Computed values

[r2SCAN+rVV10 with HSE06 band edges] PtCoO2 (01-12)/TaRuSb (110) (remark: this method failed a lab check: a barrier's change between two metals on one substrate): electron injection barrier = 0.62 eV, hole injection barrier = 0.63 eV